Computed values

We ran r²SCAN on NbC (Fm-3m) (in tension along [110], other stresses relaxed) (remark: past the first instability in r2SCAN) and found that its lowest vibrational frequency of a small supercell strained 10% in tension (rigid translations removed, imaginary shown as negative) is -1.55 THz, its lowest vibrational frequency of a small supercell strained 12.5% in tension (rigid translations removed, imaginary shown as negative) is -2.65 THz, its lowest vibrational frequency of a small supercell strained 20% in tension (rigid translations removed, imaginary shown as negative) is -3.14 THz and its lowest vibrational frequency of a small supercell strained 32.5% in tension (rigid translations removed, imaginary shown as negative) is -9.14 THz.

When TiAl (P4/mmm, No. 123) (L1_0 structure, uniaxial compression along [100], other stresses relaxed) is calculated with r²SCAN (remark: run without spin, though a magnetic state lies lower at the highest stress), the lowest normal-mode frequency of a small supercell at 12% compression strain (center-of-mass translations omitted, negative for an unstable mode) is 3.16 THz.

We ran r²SCAN on Os (P63/mmc) (in tension along [10-10], other stresses relaxed) and found that its lowest vibrational frequency of a small supercell strained 10% in tension (rigid translations removed, imaginary shown as negative) is 1.98 THz and its lowest vibrational frequency of a small supercell strained 12.5% in tension (rigid translations removed, imaginary shown as negative) is 1.15 THz.

When ZnO (P6₃mc, No. 186) (B4 structure, tensile axis ∥ [101̄1], uniaxial stress state) is calculated with r²SCAN, the lowest vibrational frequency of a small supercell strained 18.8% in tension (rigid translations removed, imaginary shown as negative) is 1.15 THz.

We ran r²SCAN on CoSi (P2₁3, No. 198) (B20 structure, tensile strain along [100] with all other stress components zero) and found that its lowest vibrational frequency of a small supercell strained 20% in tension (rigid translations removed, imaginary shown as negative) is 3.29 THz.

We ran r²SCAN on PtAl₂ (Fm3̄m, No. 225) (fluorite phase, (111)[1̄1̄2] shear deformation with the remaining strain components free to relax) (remark: past the first instability in r2SCAN) and found that its lowest phonon frequency at 10.5% shear strain (small-supercell wavevectors, translational modes excluded, negative if imaginary) is -1.15 THz.

When InAs (F4̄3m, No. 216) ((111)[112̄] shear at a constant hydrostatic pressure of 8 GPa, other stress components relaxed, stress and strain relative to the hydrostatic state) is calculated with r²SCAN, the lowest phonon frequency at 21% shear strain (small-supercell wavevectors, translational modes excluded, negative if imaginary) is 0.73 THz.

We ran r²SCAN on Ru (Fm3̄m, No. 225) (under (001)[110] shear, all other stress components relaxed) (remark: past the first instability in r2SCAN) and found that its lowest phonon frequency at 7% shear strain (small-supercell wavevectors, translational modes excluded, negative if imaginary) is -1.80 THz, its lowest phonon frequency at 14% shear strain (small-supercell wavevectors, translational modes excluded, negative if imaginary) is -4.64 THz and its lowest phonon frequency at 21% shear strain (small-supercell wavevectors, translational modes excluded, negative if imaginary) is -6.43 THz.